Simulation summary

formula, space group, case, functional, result
Cu2 Si1 Zr1, "Fm-3m, no. 225", (111) facet, PBE, surface energy γ 0.76 J/m²
Ge in Al41Ga6B1N48 at −2% strain, -, -, HSE (32% exact exchange) with Kumagai-Oba charge correction, depth of the transition level between the +1 and −1 charge states 0.672 eV; effective U -0.523 eV; photoionisation energy 2.29 eV
Ba2Si, Pnma, (001) surface, r2SCAN+rVV10, E_vac − E_VBM 2.07 eV
As6 Co4 K3 W2, "C2/m, no. 12", -, r2SCAN, enthalpy of formation -0.30 eV per atom
K3 O14 V5, "P31m, no. 157", -, HSE06, calculated band-gap energy 3.53 eV
Pb5 Sn4 Te10, "R-3m, no. 166", -, r2SCAN, volumetric mass density 7.14 g cm⁻³; cohesive energy 2.97 eV per atom; electronic DOS g(E_F) 0.533 per eV per atom
Ag2ZnCl4, Fddd, -, HSE06, calculated band-gap energy 3.55 eV
Br6 Ga1 La1, "P2, no. 3", -, HSE06, calculated E_g (direct) 4.20 eV; volumetric mass density 3.83 g cm⁻³; E_hull (compound itself excluded from the hull) 56 meV per atom